Simulation summary

A manganese dopant on a zirconium site in monoclinic ZrO$_2$ (charge 0, spin 3/2, about C1 symmetry, nucleus: Zr with 7 O at 2.04 to 2.26 Å, 3.12 Å from the atom with the most spin) was studied in r²SCAN on HSE06 geometries (remark: hardly checked against measurements for such a metal; the isotropic part is numerically unsure by about 3 MHz; the isotropic part lacks core polarization; in a test radical the isotropic part was over 25% off the all-electron value), where its a$_{iso}$(⁹¹Zr) equals -5.41 MHz.